DFT results

(110)-oriented As4 Cd1 Mg1 Si2 surface [I-4], outermost layer As, subsurface CdSi, from the bulk band edges; DFT-HSE06; ionization energy: 5.56 eV
(100)-oriented C8H12CoN2O4S surface [Pmc21], outermost layer O, subsurface CoSO2, from the bulk band edges; DFT-HSE06; ionization energy: 8.35 eV
Sc2S3 [Fddd], (001) surface, ending in ScS2 over Sc2S2, from the bulk band edges; DFT-r2SCAN; ionization energy: 5.54 eV
(001)-oriented Cs1 Cu1 S4 surface [P212121], outermost layer Cs, subsurface S, from the bulk band edges; r2SCAN+rVV10; ionization energy: 3.89 eV
K6Co2O5 [P42/mnm], (111) surface, ending in K over K and 2 K, from the bulk band edges; r2SCAN+U; ionization energy: 2.00 eV
(001)-oriented As1 Rh1 S1 surface [Pca21], outermost layer S, subsurface Rh, from the bulk band edges; DFT-r2SCAN; ionization energy: 5.68 eV
Cu2CdSiS4 [I-42m], (105) surface, ending in Cu over S and Cd, from the bulk band edges; DFT-HSE06; ionization energy: 5.91 eV
(110)-oriented Co5 Sb5 V4 surface [I-4], outermost layer Sb, subsurface Co, from the bulk band edges; DFT-r2SCAN; ionization energy: 4.86 eV
(001)-oriented Ba5 S1 Se4 surface [Immm], outermost layer a half-occupied layer of BaSe, subsurface BaSe and BaS, from the bulk band edges; DFT-HSE06; ionization energy: 4.92 eV
(210)-oriented antiperovskite Na3OCl surface, outermost layer a half-occupied layer of NaCl, subsurface Na2O, from the bulk band edges; DFT-HSE06; ionization energy: 5.07 eV
Li3Ba2TaN4 [C2/c], (001) surface, ending in Li over BaN, from the bulk band edges; DFT-r2SCAN; ionization energy: 3.03 eV
(013)-oriented Ba4 S1 Se2 Te1 surface [Imma], outermost layer a half-occupied layer of Ba, subsurface Se3S, from the bulk band edges; DFT-HSE06; ionization energy: 4.01 eV
trigonal Te [P3121], (11-20) surface, ending in 2 Te over Te, from the bulk band edges; DFT-HSE06; ionization energy: 4.81 eV; vs observed: Te (P3121): ionisation energy 4.9 eV (photoemission threshold)
(100)-oriented Nb1 O4 Ti1 surface [I41md], outermost layer O, subsurface TiNbO2, from the bulk band edges; r2SCAN+U; ionization energy: 5.14 eV
CuPt2S4 [P2/m], (010) surface, ending in Pt over 2 S, from the bulk band edges; DFT-r2SCAN; ionization energy: 5.24 eV
(20-1)-oriented Ag2 In2 S1 Te3 surface [C2], outermost layer Te, subsurface In, from the bulk band edges; DFT-HSE06; ionization energy: 5.57 eV
(101)-oriented Cu2 Ga1 In1 Te4 surface [I-4], outermost layer Cu, subsurface Te and Cu, from the bulk band edges; DFT-HSE06; ionization energy: 5.16 eV
(111)-oriented half-Heusler YPdSb surface, outermost layer Y, subsurface Pd, from the bulk band edges; DFT-r2SCAN; ionization energy: 3.02 eV
(10-11)-oriented Ba3 Mg1 O6 Pt1 surface [R-3c], outermost layer Ba, subsurface O, from the bulk band edges; DFT-r2SCAN; ionization energy: 3.76 eV
(010)-oriented Cd1 Mg2 Se5 Zn2 surface [Imm2], outermost layer CdSe, subsurface ZnSe, from the bulk band edges; DFT-HSE06; ionization energy: 6.35 eV
(101)-oriented chalcopyrite cadmium germanium arsenide surface, outermost layer a half-occupied layer of As, subsurface Cd, from the bulk band edges; DFT-HSE06; ionization energy: 4.70 eV
Li3NbO4 [I-43m], (110) surface, ending in Li2O2 over Li2Nb, from the bulk band edges; DFT-r2SCAN; ionization energy: 6.52 eV
CdZnGe2P4 [I-4], (110) surface, ending in P over ZnGe, from the bulk band edges; DFT-r2SCAN; ionization energy: 5.52 eV
(100)-oriented Cs2 N12 Zn1 surface [Pca21], outermost layer Cs, subsurface 3 N, from the bulk band edges; DFT-r2SCAN; ionization energy: 4.64 eV
(20-1)-oriented Ca1 F8 Sb2 surface [C2/m], outermost layer F, subsurface F and 2 F, from the bulk band edges; DFT-HSE06; ionization energy: 8.60 eV
α-Al2O3 [R-3c], (01-12) surface, ending in O over Al, from the bulk band edges; DFT-r2SCAN; ionization energy: 7.28 eV
(11-20)-oriented Ge2 La6 S14 Zn1 surface [P3], outermost layer La, subsurface La and S, from the bulk band edges; DFT-HSE06; ionization energy: 4.77 eV
(001)-oriented C32H24N2O8Rh2 surface [C2/m], outermost layer H, subsurface C, 2 H, 2 C, 2 C, 2 H, C, H, C, C, 2 H and C2O2, from the bulk band edges; DFT-HSE06; ionization energy: 5.03 eV
(10-1)-oriented double perovskite Sr2NiUO6 surface, outermost layer a half-occupied layer of O, subsurface a half-occupied layer of O and O, from the bulk band edges; r2SCAN+U; ionization energy: 5.74 eV
(011)-oriented selenium(IV) oxide surface [P212121], outermost layer O, subsurface Se, O and O, from the bulk band edges; r2SCAN+rVV10; ionization energy: 7.50 eV
(10-10)-oriented Ir1 O6 Sr1 Te1 surface [P312], outermost layer Te, subsurface 2 O, from the bulk band edges; DFT-HSE06; ionization energy: 6.06 eV
(010)-oriented O6 Ti1 V1 Y2 surface [P21/c], outermost layer O, subsurface O and Y, from the bulk band edges; DFT-HSE06; ionization energy: 4.17 eV